| Compound | Case | Theory | d(F–C) at the defect [Å] |
|---|---|---|---|
| 4H-silicon carbide | F-Ga pair (F_i–Ga_Si), polytype 4H, total charge Q = 0, local symmetry Cs | PBEsol at r2SCAN's lattice | 1.466 |